* CsLuO2 in P3121: r2SCAN ρ 6.19 g/cm3, energy above the lowest-energy combination of other phases 88 meV/atom, cohesive energy per atom 5.45 eV/atom [measured: CsLuO2 (phase not stated): density 7.8 g/cm³]